## HZO (HfZrO₄) (Pc, #7), Au replacing Hf, ordered phase of the alloy, minimum-energy defect configuration at each q
HSE06 hybrid DFT results
remark: not checked against measurements
lowest principal value of the force dipole tensor at defect charge q = -1, Fermi level at the top of the valence band (positive when it dilates the crystal): -8.0 eV
elastic dipole tensor, middle principal component, q = -1, E_F at VBM, positive if the defect expands the lattice: 1.1 eV
P_1 in the -1 charge state for E_F = E_v (elastic dipole principal values ordered P_1 ≥ P_2 ≥ P_3, positive for dilatation of the crystal): 10.8 eV

## rutile titanium dioxide (P4₂/mnm, #136), H interstitial defect neighboring a H interstitial defect, charge 0, spin 1, about C1 symmetry, nucleus: O with 3 Ti at 1.89 to 2.04 Å and 1 H at 2.02 Å, 5.73 Å from the atom with the most spin
PBEsol on HSE06 geometries results
¹⁷O isotropic hyperfine coupling constant: 1.84 MHz
anisotropic ¹⁷O hyperfine coupling constant b (A∥ = a + 2b): -0.90 MHz
eQV_zz/h at the ¹⁷O nucleus: -1.12 MHz
N↑ − N↓ in the atom's Voronoi cell: 0.011 electrons

## a single Rh adatom on Si(110), with one H on each top Si atom, including any reaction with the surface
DFT (PBEsol) results
remark: the same calculation in r2SCAN+rVV10 missed its lab check; it reacts with the surface, and a lower structure may well be missing
adatom binding energy E_b, free-atom reference (positive = bound): 5.39 eV

## the gas-phase dissociative electron attachment e⁻ + Ge(OH)2 → Ge(OH)⁻ + OH
r2SCAN-D4//ωB97X-D3(BJ) results
remark: not checked against measurements
thermochemical threshold at 0 K: 3.72 eV

## gas-phase dissociative ionization e⁻ + AlBr3(SMe2) → AlBr3⁺ + Me2S + 2 e⁻
B2GP-PLYP-D3(BJ)//ωB97X-D3(BJ) results
remark: not checked against measurements
thermochemical threshold at 0 K: 11.71 eV

## MgCp2 adsorbed on bare rutile SnO2(110), coverage 0.78 per nm², intact
r2SCAN+rVV10 results
remark: partly dissociated, with a bond stretched by over 18%
E_def,surf: 2.19 eV
deformation energy of the adsorbate: 3.93 eV
interaction energy between the distorted adsorbate and distorted surface: -9.51 eV
ΔE_c,nl on adsorption (nonlocal dispersion term): -0.87 eV

## CH3OH adsorbed on Al/Co-terminated CoAl(110)
rev-vdW-DF2 results
ΔZPE of adsorption: 0.04 eV
q_ads (Bader): -0.11 e
work function change upon adsorption at one adsorbate per 0.91 nm²: -0.92 eV
harmonic ν_max of the adsorbate: 3474 1/cm

## Mg-doped polar orthorhombic ZrO₂ (Pca2₁) with Mg on 3.12% of cation sites and charge-compensating vacancies on 1.56% of O sites, (111) film, biaxial strain ε = -2%, one quasi-random cation arrangement in a Zr₃₁MgO₆₃ cell
DFT (PBEsol) results
remark: not checked against measurements
mean static k value at fixed strain: 25.3
static dielectric constant normal to the film at fixed strain: 26.9
mean electronic dielectric constant: 5.43
clamped static relative permittivity along a (long axis): 21.3
strain-clamped static dielectric constant ε_bb: 26.3
static relative permittivity ε_r along the polar c-axis at constant strain: 28.2

## aqueous [MoOF₃(H₂O)₂] complex, doublet state, octahedral geometry
ωB97M-V/SMD//B3LYP-D4 with 12 explicit outer waters results
total IAO charge on the outer water molecules: 0.24 e

## Os₂Al₃ (I4/mmm, #139)
PBEsol + defect scattering theory results
remark: not checked against measurements
Δρ_0 per at.% excess Os, Os_Al(2a) antisite-compensated, dilute limit: 61.2 μΩ·cm

## isolated neutral C–Ga diatomic system, lowest-energy spin-unrestricted solution found
scalar-relativistic r2SCAN results
net unpaired electron count at an internuclear distance of 0.9 Å: 1
net unpaired electron count at an internuclear distance of 1 Å: 1
net unpaired electron count at an internuclear distance of 1.1 Å: 1
net unpaired electron count at an internuclear distance of 1.2 Å: 1
net unpaired electron count at an internuclear distance of 1.3 Å: 1
net unpaired electron count at an internuclear distance of 1.4 Å: 1

## the gas-phase dissociative electron attachment e⁻ + SeCl(SMe) → Se(SMe)⁻ + Cl
ωB97M-V//ωB97X-D3(BJ) results
remark: not checked against measurements
thermochemical threshold at 0 K: 0.57 eV

## reaction MoH2(cyclo[C(CHCH3)CHCHCHCH])(EtCp)* → MoH2(EtCp)* + cyclo[C(CHCH3)CHCHCHCH]* on Mo(110)
rev-vdW-DF2 results
remark: this method puts whole depositions too far uphill
ΔE of reaction with adsorbates at infinite separation: -0.28 eV

## clean monoclinic HfO₂(-111), ordered monolayer of the phosphonic acid C18H39O3P (R-PO(OH)2 → RPO3H* + H*, R = octadecyl, H* on a surface anion)
BEEF-vdW on rev-vdW-DF2 geometries results
remark: not checked against measurements; a small difference, which magnifies errors; at one density or more, a proton has passed between the heads, so the equation gives their average form; at one density or more, protons moved, so the layer isn't quite the equation's product
ΔE_rxn per additional molecule for a coverage change from 2.29 to 4.58 nm⁻² (exothermic if negative): -1.6 eV

## V_O in a-In-Ga-Zn-O (In:Ga:Zn = 5:1:6), avg. over sites
HSE06 + transition-state theory with r2SCAN prefactors results
remark: a learned potential made the glass; not checked against measurements
base-10 logarithm of the transition-state-theory rate (per second) for the lowest-barrier vacancy hop, q = +2, 100 °C: 5.8
base-10 logarithm of the transition-state-theory rate (per second) for the lowest-barrier vacancy hop, q = +2, 250 °C: 7.7
base-10 logarithm of the transition-state-theory rate (per second) for the lowest-barrier vacancy hop, q = +2, 400 °C: 8.9

## gaseous SnCl2(OtBu), name: (tert-butoxo)dichlorotin
ωB97M-V without VV10//ωB97X-D3(BJ) results
remark: not checked against measurements
isotropic static electronic polarizability: 18.7 Å3

## 3C-gallium phosphide, N replacing P, neutral defects at 1e20 cm⁻³
PBEsol (partly with r2SCAN force constants) + T-matrix and Boltzmann transport results
remark: the same calculation in r2SCAN missed its lab check
κ_L (300 K, boundary MFP 20 nm): 6.92 W/m-K
κ_L (300 K, boundary MFP 100 nm): 16.7 W/m-K
κ_L (300 K, boundary MFP 1000 nm): 40.1 W/m-K

## zinc selenide (ZnSe) (F-43m, #216), interstitial H at the intrinsic stacking fault on (111), in the q = +1 charge state
PBEsol on r2SCAN geometries results
remark: not checked against measurements
minimum segregation energy over sites in the planar fault, for the side of the polar fault on which the defect has the lower energy, negative if bound to the fault: -0.048 eV

## rutile TiO₂/GeO₂ (100) superlattice, 7/1 cation-layer period, stress-free, P2/m symmetry, axes of the parent rutile cell
PBEsol on r2SCAN+rVV10 geometries results
remark: this method missed its lab check
optical relative permittivity parallel to a: 6.84
clamped-ion permittivity along the b axis: 6.90
ε_∞ (E ∥ c): 8.35

## clean GaAs(001)-β2(2×4), reaction AsH3(g) → AsH2* + H* (dissociative adsorption) at the two atoms of one dimer (bare As and bare As), upper dimer, 2.55 nm² supercell
transition-state theory on r2SCAN+rVV10 results
remark: this method missed its lab check on barriers; a higher saddle may lie on the way
log10 of the rate in s⁻¹ per unoccupied site for gas-phase reactant at 1 Torr crossing the barrier at 400 °C: -9.1
log10 of the rate in s⁻¹ per unoccupied site for gas-phase reactant at 1 Torr crossing the barrier at 550 °C: -6.8
log10 of the rate in s⁻¹ per unoccupied site for gas-phase reactant at 1 Torr crossing the barrier at 700 °C: -5.1

## interstitial O₂ molecule in Ga₂O₃ (amorphous), site beside a cavity, triplet O₂ when q = 0, no metal–O bond at either end
DD-PBE0 results
remark: a learned potential made the glass; not checked against measurements, and a related check on crystals missed; one site in one model
effective electron–electron correlation energy U: -0.01 eV

## bare a-InGaZnO₄, C atom (bonded to 3 H and Pt; one of 3 alike) of intact adsorbed Pt(MeCp)Me3, adsorbed at an areal density of 0.86/nm²
r2SCAN ΔSCF on r2SCAN+rVV10 geometries results
remark: not checked against measurements; one small patch, and a learned potential made the glass
core-level C 1s binding-energy shift (relative to C bonded to 3 H and Pt in gaseous Pt(MeCp)Me3): 0.73 eV
initial-state part of the C 1s shift (relative to C bonded to 3 H and Pt in gaseous Pt(MeCp)Me3): 1.63 eV
final-state (screening) part of the C 1s shift (relative to C bonded to 3 H and Pt in gaseous Pt(MeCp)Me3): -0.90 eV

## HCl-treated Al₂O₃(0001) (alpha phase, bare before treatment, 5.1 molecules adsorbed per nm²), 1.37 nm² surface cell
rev-vdW-DF2//r2SCAN+rVV10 results
change in vacuum level on surface modification, aligned to the potential in the slab interior: 2.37 eV

## amorphous In-Ga-Zn oxide (In:Ga:Zn = 3:1:2), In atom (with a share of the trapped electrons; neighbours O at 2.22, 2.30, 2.31 and 2.42 Å; nearest metal Ga at 2.57 Å; 2.07 Å from the defect) at an O vacancy holding one H (charge -1; as H on metal; the missing O was bonded to 2 In, 1 Ga and 1 Zn; nearest metals Ga at 1.9 Å, Zn at 1.9 Å, In at 2.1 Å, In at 2.3 Å and In at 3.7 Å)
HSE06 on r2SCAN geometries results
remark: such values missed their lab check, which had only other elements; a learned potential made the glass; metals trap two of the electrons, and in HSE06 such forms are almost never as stable as charge +1
C_Q(¹¹⁵In): -314 MHz
electric field gradient asymmetry parameter: 0.37

## amorphous Si3N4 with 4.3 F and 4.3 NH per nm², surface F atom (bonded to Si; 0.9 Å below the surface's top heavy atom; one of 5 alike)
r2SCAN ΔSCF on r2SCAN+rVV10 geometries results
remark: its lab check passed, but had no case like this; one small patch, and a learned potential made the glass; the surface is metastable, as it has a lower form
F 1s ionization potential (IP, relative to vacuum, aligned to one experimental line): 691.57 eV

## Si₃H₈* fragmentation step giving SiH₃SiH₂* + SiH₃* on a NiSi(111) slab with an Ni/Si mixed termination
r2SCAN+rVV10//rev-vdW-DF2 results
remark: not checked against measurements
ΔE of reaction with adsorbates at infinite separation: -1.60 eV

## reaction Al(CH3CH(CH2)CH3)3Br* + TiBr3* → Al(CH3CH(CH2)CH3)2Br* + Ti(CH3CH(CH2)CH3)Br3* on Al-terminated γ-TiAl(110)
rev-vdW-DF2 results
remark: this method missed its lab check
E_act vs. separately adsorbed reactants: 0.72 eV

## isolated neutral Ne–Tc diatomic system, lowest-energy spin-unrestricted solution found
scalar-relativistic r2SCAN results
⟨S²⟩ at 0.5 Å: 3.76
⟨S²⟩ at 0.6 Å: 0.87
⟨S²⟩ at 0.7 Å: 0.82
⟨S²⟩ at 0.8 Å: 0.78
⟨S²⟩ at 0.9 Å: 0.75
⟨S²⟩ at 1 Å: 0.77

## monoclinic ZrO2 (P21/c), interstitial N, charge -2, spin 1/2, about C1 symmetry, nucleus: O with 3 Zr at 2.05 to 2.19 Å and 1 N at 2.20 Å, 2.2 Å from the atom with the most spin
r2SCAN on HSE06 geometries results
remark: this charge is never the stable one; in a test radical the isotropic part was over 25% off the all-electron value
¹⁷O isotropic hyperfine coupling constant: -51.1 MHz
anisotropic ¹⁷O hyperfine coupling constant b (A∥ = a + 2b): -29.5 MHz

## a-In–Ga–Zn–O with cation ratio In:Ga:Zn = 1:3:2, O atom (bonded to 1 In, 1 Ga and 1 Zn; 3.16 Å from the defect) at interstitial H (charge -1; as H on metal; nearest metals Ga at 1.6 Å, Ga at 2.5 Å, Zn at 2.8 Å, Zn at 2.9 Å and Zn at 3.4 Å)
r2SCAN meta-GGA results
remark: such values missed their lab check; a learned potential made the glass; usually not the lowest form at this charge; includes a lasting rearrangement of the glass
C_Q (e²qQ/h) of ¹⁷O: 5.76 MHz
electric field gradient asymmetry parameter: 0.34

## amorphous SiO₂ surface with an OH density of 4.1 nm⁻², reaction O-H* + ZrCp(NMe2)3 → O-Zr(NMe2)3* + CpH (ZrCp(NMe2)3 = (cyclopentadienyl)tris(dimethylamido)zirconium), at a gas pressure of 10 Pa, in a 1.45 nm² simulation cell
transition-state theory on ωB97M-V//r2SCAN+rVV10 results
remark: r2SCAN+rVV10 missed its lab check on sticking probabilities; a lower path may exist; includes a surface proton's move; one patch of a glass that a learned potential made; the saddle may be that of another motion; the slab has a lower form; with estimated vibrations
log10(r_net / s⁻¹) per site at 150 °C, competing reactions neglected: -6.7
log10(r_net / s⁻¹) per site at 250 °C, competing reactions neglected: -6.8
log10(r_net / s⁻¹) per site at 350 °C, competing reactions neglected: -6.8
log10(r_net / s⁻¹) per site at 450 °C, competing reactions neglected: -6.8

## stack of amorphous HfO2 and amorphous SiO2 between TiN(001) electrodes with 1.7 more O per nm²
HSE06 hybrid DFT results
remark: one small model of the interface
Bader electrons gained by the electrode per unit interface area: -2.40 per nm²